NaLiCo2O4 in Pmm2, -0.8% uniaxial strain along [001]
functional: DFT (PBEsol)
energy relative to the unstrained cell: 0.189 meV/atom
uniaxial stress, positive in tension: -0.359 GPa

trigonal AgCu in P3m1, no. 156, (11-20) plane strained biaxially by -2.25%, remaining dimensions unchanged
functional: EAM (force field)
energy relative to the unstrained cell: 15.30 meV/atom
mean in-plane stress, positive in tension: -7.950 GPa

rhombohedral BiIn₃O₆ in R3, no. 146, (11-20) plane strained biaxially by +2.4%
functional: DFT (PBE)
energy relative to the unstrained cell: 8.353 meV/atom
mean in-plane stress, positive in tension: 4.038 GPa

trigonal ZrMo₃C₂N₂ in P-3m1, no. 164, (11-20) plane strained biaxially by +2%
functional: PET-OMAD-S (machine-learned potential)
energy relative to the unstrained cell: 15.34 meV/atom
mean in-plane stress, positive in tension: 11.00 GPa